Q: What does r2SCAN give for post-perovskite MgGeO3 (Cmcm) (+1% biaxial strain in the (001) plane, other dimensions held)?
A: The strain energy is 2.303 meV/atom and the direction-averaged in-plane stress σ_ip (positive for tension) is 4.596 GPa.

Q: What does HSE06 give for TaCo (Pm-3m, #221) (biaxially strained by -3% in the (001) plane) (remark: not the ground state; doubtful)?
A: The strain energy is 29.51 meV/atom and the direction-averaged in-plane stress σ_ip (positive for tension) is -10.99 GPa.

Task: estimate the r2SCAN result for Ga4NP2As (Cm, #8) (+1.5% uniaxial deformation along [001]).
Answer: strain energy 1.917 meV/atom and uniaxial stress σ (positive in tension) 2.289 GPa

Task: estimate the PBEsol result for CsNaBr2 (P4/nmm) (+1.5% biaxial strain in the (001) plane).
Answer: strain energy 1.594 meV/atom and direction-averaged in-plane stress σ_ip (positive for tension) 0.461 GPa

Task: estimate the PBEsol result for SiO2 (Cc, #9) (shear strain of +4.5% between the [010] and [001] directions).
Answer: strain energy 2.342 meV/atom and τ_shear 1.076 GPa

Q: What does EAM (force field) give for Fe2Co2Pd3 (R3m) (+0.8% biaxial strain in the (0001) plane)?
A: The strain energy is 1.603 meV/atom and the direction-averaged in-plane stress σ_ip (positive for tension) is 2.421 GPa.

Task: estimate the LDA result for AuIn2SnBi (P3m1, #156) (biaxially strained by +3% in the (0001) plane) (remark: doubtful).
Answer: strain energy 8.731 meV/atom

Task: estimate the r2SCAN result for V2O5 (Pbam) (+4.5% shear strain between [010] and [001]).
Answer: strain energy 3.208 meV/atom and τ_shear 1.716 GPa